Simulation summary

[r2SCAN meta-GGA] Ca1 Pt1 Si1 (P2_13), (001) face, slab thickness = 6.3 Å: mean density of states in a window of roughly ±0.2 eV centred on EF = 0.527 states/eV per atom
[MACE-MPA-0 (machine-learned potential)] LaYNi4Sn2 (P-6m2), Cu substituting for Ni (next to 1 La, 4 Ni, 3 Sn and 3 Y), 1 in 16: energy of substitution = 0.08 eV